Computed values

According to HISS, a defect pair of an As dopant on a Si site and a C dopant on an O site (As_Si–C_O) in alpha-quartz silicon dioxide (net spin 0 μB at charge +1 and 1 μB at charge 0) (remark: it has rearranged away from the named sites; the same atoms are lower as another defect; such barriers missed their lab check, and real ones can be far lower) has a non-radiative electron-capture barrier by Marcus theory, starting from charge state +1 of 2.50 eV, a classical hole capture barrier at charge 0 from the configuration coordinate diagram of 0.86 eV and a Marcus barrier for hole capture in charge state 0 of 0.72 eV.

According to LAK on r2SCAN geometries, an O atom (bonded to 4 Zn; 3.72 Å from the defect) at an O vacancy (charge +2; the missing O was bonded to 3 Ga; nearest metals Ga at 1.8 Å, Ga at 1.8 Å, Ga at 2.3 Å, Zn at 3.3 Å and Zn at 3.4 Å) in amorphous Ga-Zn oxide (Ga:Zn = 1:1) (remark: such values missed their lab check; a learned potential made the glass; includes a lasting rearrangement of the glass) has a C_Q(¹⁷O) of 2.81 MHz.

According to HSE06 on r2SCAN+rVV10 geometries, Nd-substituted Pbca HfO2 (antipolar orthorhombic), Nd/(all cations) = 6.25%, compensating O vacancy site fraction = 1.56% (clamped to the polar phase's (111) plane at 0% biaxial strain, in its own lowest orientation, one quasi-random Hf30Nd2O63 cell) (remark: not checked against measurements; 4f levels left out) has a computed band-gap energy (counting any defect levels) of 5.11 eV.

At the transition-state theory with Eckart tunneling on ωB97M-V//ωB97X-D3(BJ) level, the formation of Ru(N(CH3)2)F4 and SiH3F from RuF5 and SiH3N(CH3)2 by gas-phase ligand exchange (remark: not checked against measurements; in ωB97M-V at 300 °C it's limited by collisions, so only an upper bound; needs a change of spin, so may be far slower; overstated, as the saddle lies below the reactants) shows a log10 k at 100 °C (quartet path, high-pressure limit, k in cm³ molecule⁻¹ s⁻¹) of -9.5, a log10 k at 200 °C (quartet path, high-pressure limit, k in cm³ molecule⁻¹ s⁻¹) of -9.5, a log10 k at 300 °C (quartet path, high-pressure limit, k in cm³ molecule⁻¹ s⁻¹) of -9.4 and a log10 k at 400 °C (quartet path, high-pressure limit, k in cm³ molecule⁻¹ s⁻¹) of -9.4.

According to ωB97M-V/SMD//B3LYP-D4, peracetic acid oxidation of the Ge–Ge bond of the Ge model cluster Ge(OH)2F–GeH3 in water (3 further explicit waters, etchant at 1 mol/L, multistep oxidation) (remark: this method missed its lab check; probably too high, as this functional overestimates saddles with a long O-O bond; ωB97M-V's barriers for Ge and SiGe are far above those from measured etch rates) has a gas-phase electronic term ΔE‡_gas of the Gibbs energy of activation at 25 °C of 12.6 kJ/mol, a continuum solvation component of the Gibbs free energy barrier at 25 °C of 31.3 kJ/mol, a ΔZPE‡ at 25 °C of 6.6 kJ/mol, a thermal enthalpy component of the free energy barrier at 25 °C of -1.2 kJ/mol and an entropic contribution (−TΔS‡) to the Gibbs free energy of activation at 25 °C of 59.3 kJ/mol.

At the ωB97M-V/SMD//B3LYP-D4 with no outer waters level, the aqueous conversion of [Zr(C9H6NO)(OH)(H2O)4]²⁺ (distorted pentagonal bipyramidal, singlet, ligand bound by 1 phenolic O and 1 ring N) to [Zr(C9H7NO)(OH)2(H2O)5]²⁺ (dodecahedral, singlet, ligand bound by 1 phenolic O, protonated at ring N) (balanced by liquid water; ligand, in any protonation state: 8-hydroxyquinolinate) (remark: not checked against measurements) shows a ΔG°(25 °C) of 20.5 kJ/mol.

At the r2SCAN on r2SCAN+rVV10 geometries level, an F atom (bonded to C, and to Hf of the surface) of intact adsorbed CHF3 on F-terminated amorphous HfO2 (6.7 F nm⁻²) (coverage 0.84 per nm²) (remark: one small patch, and a learned potential made the glass; the surface is metastable, as it has a lower form) shows a Q_Bader of F (ground state) of -0.67 e, a QTAIM charge of F in the presence of the core hole, including the hole's charge of 0.05 e and a change in adsorbate Bader electron population from the ground state to the core-hole state (overestimates electron transfer) of 0.09.

At the r2SCAN+rVV10 on rescaled r2SCAN geometries level, Br trapped at a vacancy of Al in TiAlN2 (I41/amd) (remark: not checked against measurements; the small cell strains the interstitial, raising its energy; the lone vacancy reconstructs, with one Ti atom moved from its own site to a site of Al) shows a log10 of the vacancy concentration per host atom required to trap 50% of the Br at 100 °C of -30.8, a log10 of the vacancy concentration per host atom required to trap 50% of the Br at 400 °C of -17.0 and a log10 of the vacancy concentration per host atom required to trap 50% of the Br at 800 °C of -10.6.

According to r2SCAN on HSE06 geometries, a defect pair of a S dopant on a P site and a Ga vacancy (S_P–V_Ga) in zincblende gallium(III) phosphide (charge 0, spin 1, about C3v symmetry, nucleus: Ga with 4 P at 2.36 to 2.38 Å, 2.36 Å from the atom with the most spin, mean of 6 alike) has a Voronoi spin population of the atom of 0.016 electrons.

At the PBEsol on r2SCAN geometries level, La diffusion by exchange with a vacancy in tungsten carbide (P-6m2, no. 187) (on W's site, paired with a vacancy of W) (remark: the same calculation in r2SCAN missed its lab check; may not be converged with the cell's size) shows an activation energy for diffusion with a frozen-in vacancy concentration of 2.74 eV.

At the rev-vdW-DF2 level, the reaction Ru(acac)2(CO)2(g) + 1/2 Si2H6(g) → Ru(s) + SiH3OC(CH3)(CHC(CH3)(O))(g) + 7/2 CHCOH(g) + 1/4 O2(g) (acac: acetylacetonate) (remark: this method missed its lab check, putting depositions too far uphill) shows a reaction energy from total electronic energies of 11.14 eV, a reaction Gibbs energy at 200 °C with all gaseous species at partial pressures of 1 bar of 8.02 eV, a reaction Gibbs energy at 300 °C with all gaseous species at partial pressures of 1 bar of 7.44 eV and a reaction Gibbs energy at 400 °C with all gaseous species at partial pressures of 1 bar of 6.85 eV.

At the r2SCAN meta-GGA level, an ordered alloy with Sn on 1 of 8 Ge sites in Ge (Fd-3m) (neutral Ge7Sn cell of symmetry P-43m, in shear on (111) along [11-2], other stresses relaxed) shows a shortest interatomic distance d(Ge–Ge) at the highest stress for pairs that were neighbours before straining of 2.46 Å, a max. Ge-Ge interatomic distance at max. stress (zero-strain neighbor list) of 2.55 Å, a shortest interatomic distance d(Ge–Sn) at the highest stress for pairs that were neighbours before straining of 2.6 Å and a largest separation of initially neighbouring germanium and tin atoms at the highest stress reached of 2.67 Å.